First-principles data

Q: What does LAK on r²SCAN geometries give for an O atom (bonded to 1 In, 1 Ga and 1 Zn at 1.83 to 2.05 Å) in amorphous InGaZnO₄ cooled from the melt at 3 K/ps (sample 3, generated by quenching, no defect introduced) (remark: such values missed their lab check; a learned potential made the glass)?
A: The nuclear quadrupole coupling constant C_Q of ¹⁷O is 5.52 MHz.